First-principles data

A surface Mo atom (bonded to H, O and 10 Mo; 1.1 Å below the adsorbate-free surface's top heavy atom) beside reacted HF (split into F (on Mo) and H (on Mo)) on Mo(110), with half a layer of O in threefold hollows (2×1) (coverage 0.89 per nm²) was studied in RPBE ΔSCF on r²SCAN+rVV10 geometries (remark: its lab check passed, but had no case like this; other products may be lower), where its core-level Mo 3d5/2 binding energy (from the Fermi level, calibrated to one measured line) equals 228.07 eV and its core-level Mo 3d5/2 binding-energy shift (relative to the substrate's own line) equals 0.18 eV.